Simulation summary

amorphous In-Zn-O with In:Zn = 1:1, O atom (bonded to 2 In and 2 Zn; 2.93 Å from the defect) at interstitial H (charge +1; as a hydroxyl; nearest metals Zn at 2.2 Å, Zn at 2.4 Å, Zn at 2.5 Å, In at 2.6 Å and In at 2.7 Å); LAK on r²SCAN geometries (remark: such values missed their lab check; a learned potential made the glass; includes a lasting rearrangement of the glass); ¹⁷O C_Q: 2.78 MHz
amorphous In-Ga-Zn oxide (In:Ga:Zn = 1:2:1), O atom (bonded to 2 In and 1 Ga; 2.39 Å from the defect) at interstitial H (charge -1; as a hydroxyl; nearest metals Ga at 2.4 Å, In at 2.5 Å, Ga at 3.0 Å, In at 3.3 Å and Ga at 3.3 Å); r²SCAN (remark: such values missed their lab check; a learned potential made the glass; metals trap two of the electrons, and in HSE06 such forms are almost never as stable as charge +1; includes a lasting rearrangement of the glass); ¹⁷O C_Q: 5.73 MHz; electric field gradient asymmetry parameter: 0.54
amorphous InGaZnO4 (a-InGaZnO4), O atom (bonded to 1 In, 1 Ga and 2 Zn; 3.19 Å from the defect) at interstitial H (charge -1; as a hydroxyl; nearest metals Ga at 2.4 Å, Ga at 2.5 Å, Zn at 2.8 Å, Ga at 2.9 Å and Ga at 3.1 Å); r²SCAN (remark: such values missed their lab check; a learned potential made the glass; metals trap two of the electrons, and in HSE06 such forms are almost never as stable as charge +1); ¹⁷O C_Q: 2.79 MHz; electric field gradient asymmetry parameter: 0.28
amorphous In-Zn-O with In:Zn = 1:3, O atom (bonded to 1 In and 2 Zn; 2.68 Å from the defect) at an O vacancy holding two H (charge +2; as one H on metal and a hydroxyl; the missing O was bonded to 1 In and 3 Zn; nearest metals Zn at 1.9 Å, Zn at 1.9 Å, In at 2.4 Å, Zn at 2.5 Å and Zn at 3.0 Å); r²SCAN (remark: such values missed their lab check; a learned potential made the glass); ¹⁷O C_Q: 4.45 MHz; electric field gradient asymmetry parameter: 0.77